Computed values

tetragonal Y4Pd4AlBi [P4/m] by PBE -> mean density of states in a window of roughly ±0.2 eV centred on E_F 0.572 states/eV per atom
cubic InBSF4 [F-43m] by PBE (remark: doubtful) -> mean density of states in a window of roughly ±0.2 eV centred on E_F 0.071 states/eV per atom
tetragonal Li2PtZn [P4/mmm] by r²SCAN (remark: doubtful) -> average v_F 5.116 10⁵ m/s
cubic LuFe4P12 [Im-3] by PET-OMat-S (machine-learned potential) -> bulk modulus 152 GPa
tetragonal Fe2CoPd [P4/mmm], biaxial ε_∥ = -3.6%, (001) plane by PBEsol -> magnetization M 1.85 μ_B/atom
FeCoPt2 [Pmmm] by SevenNet-0 (machine-learned potential) -> formation enthalpy -0.11 eV atom⁻¹
3C-SiC [F-43m], +1% biaxial strain in the (111) plane by HSE06@PBE -> calculated smallest direct gap 5.663 eV; vs observed: unstrained SiC (3C, F-43m): smallest direct gap 6.0 eV (298 K)
cubic Hg4SeTe3 [P-43m], -3.6% [111] uniaxial strain by PBE -> volume 34.7 A^3/atom
orthorhombic BaGaAlTe4 [I222] by MACE-MPA-0 (machine-learned potential) -> wavenumber of the lowest-lying optical phonon at the Brillouin zone centre (negative if imaginary) 32.07 cm-1
monoclinic Na2Bi2S3Te [Cm], uniaxial strain ∥ [100]: +1.6%, transverse dimensions constant by PBE -> average distance from each atom to its closest neighbor 2.871 Å, minimum distance from S to its nearest neighbors 2.797 Å, distance from S to its farthest first-shell neighbor 3.331 Å
cubic Pd2AuHg [Fm-3m] by RPBE -> mean density of states in a window of roughly ±0.2 eV centred on E_F 0.287 states/eV per atom, average v_F 8.161 10⁵ m/s
tetragonal VW2MoSi8 [P4/mmm] by PET-OMat-S (machine-learned potential) -> wavenumber of the lowest-lying optical phonon at the Brillouin zone centre (negative if imaginary) 84.99 cm-1
orthorhombic Na2MnOF4 [Cmc21] by r²SCAN -> maximum local spin moment 2.770 μB
tetragonal MnO2 [P42nm], at a pressure of 8 GPa by r2SCAN+rVV10 -> electron effective mass 1.18 m₀
NaPSeTe [P3m1] by MACE-MPA-0 (machine-learned potential) -> volume 31.4 A^3/atom
rhombohedral MnCo3PbGa3 [R3], biaxial ε_∥ = -2%, (0001) plane by PW91 -> magnetization M 0.63 μ_B/atom